First-principles data

We ran HSE06 on Mg3SeS2 in P-3m1 and found that its theoretical min. direct gap is 3.93 eV and its theoretical Eg (with SOC) is 2.82 eV. When NaCHN4·H2O in Pmma is calculated with HSE06, the theoretical min. direct gap is 6.08 eV. We ran HSE06 on AgHg2AlS4 in I-42m and found that its theoretical min. direct gap is 1.61 eV. We ran HSE06 on tetragonal K2ZnSnSe4 in I-42m, no. 121 and found that its theoretical min. direct gap is 2.80 eV and its theoretical Eg (with SOC) is 2.67 eV.